Simulation summary

- HfGeO4 (I-4m2): SevenNet-0 (machine-learned potential) elastic tensor component C44 47.81 GPa, Poisson's ratio ν_H in the Hill approximation 0.356, polycrystalline longitudinal sound velocity 5.910 km/s, speed of sound (shear waves, polycrystal) 2.795 km/s, Debye temperature from elastic constants 401.7 K
- Mg2Cd2SSe3 (P3m1): HISS atomic volume 26.4 Å^3/atom
- α-SnS (Pnma), +2.4% biaxial strain in the (010) plane, other dimensions held: vdW-DF-cx (remark: doubtful: it relaxed to a cell whose proportions differ from the given one's by over 8%) strain energy 6.149 meV per atom, mean in-plane stress σ_∥ (positive = tensile) 1.614 GPa
- YRhBC (P4/nmm): PET-OMat-S (machine-learned potential) elastic tensor component C44 41.15 GPa, Poisson's ratio ν_H in the Hill approximation 0.332, polycrystalline longitudinal sound velocity 6.086 km/s, speed of sound (shear waves, polycrystal) 3.050 km/s, Debye temperature from elastic constants 429.0 K
- Al4SbBi3 (P-43m): DFT (r2SCAN) E_form -0.07 eV/atom
- HfZr2Se3S3 (P1): SCAN+rVV10 (remark: doubtful) electron band mass 0.61 m₀
- Sn4Pb (I4/m): SOGGA (remark: without LO-TO splitting) highest-frequency Γ mode without LO–TO splitting 87 cm^-1
- dipotassium ditelluride (KTe) (Pbam), -2.4% (001) biaxial strain, out-of-plane dimension fixed: DFT (LDA) strain energy 6.227 meV per atom, mean in-plane stress σ_∥ (positive = tensile) -1.366 GPa